DFT results

| Crystal | Space group | Theory | n(Pd 4d) per atom summed over filled states | Centre of gravity of the occupied Pd 4d states with respect to the Fermi energy [eV] | n(Zn 3d) per atom summed over filled states | Centre of gravity of the occupied Zn 3d states with respect to the Fermi energy [eV] |
|---|---|---|---|---|---|---|
| Ca<sub>4</sub>PdZn<sub>3</sub> | #25 | r2SCAN | 9.7 | -3.03 | 10 | -7.37 |